Compound  Space group  Case  Method  Remark  Result
CH2N adsorbed on the Si/Ti termination of Ti5Si3(0001)  -  -  optB88-vdW//rev-vdW-DF2  the same calculation in rev-vdW-DF2 missed its lab check; the program warned about an electronic state  energy of formation from CH4(g), NH3(g) and H2(g) -0.69 eV
N vacancy in the near-interface region of SiO2 on polar-face Al0.25Ga0.75N  -  3.2 Å into the Al0.25Ga0.75N from interface 2, the N face, (000-1), of Al0.25Ga0.75N against SiO2, at a site bonded to 2 Al + 2 Ga, Fermi level at the VBM of Al0.25Ga0.75N, against N2 molecules  DFT-HSE06  one site in one model; not checked against measurements  formation energy for a defect charge of -1 8.10 eV
CH3NH adsorbed on Al-terminated Ni2Al3(10-11)  -  -  rev-vdW-DF2  this method missed its lab check  energy of formation from CH4(g), NH3(g) and H2(g) -0.70 eV
TiSi  Pnma  neutral Si vacancy  RPBE on r2SCAN geometries  not checked against measurements  formation energy referenced to bulk Si 2.55 eV